At the DFT (PBEsol) level, NbTa₂PO₁₀ (Cm, no. 8) shows an average P-site bond length (5 nearest neighbors) of 1.677 angstrom.
According to HSE06+D3, PS₂ (C2/m, no. 12) has an average P-site bond length (5 nearest neighbors) of 2.386 angstrom.
At the DFT (r2SCAN) level, MgP₂O₆ (C2/m, no. 12) shows an average P-site bond length (5 nearest neighbors) of 1.660 angstrom.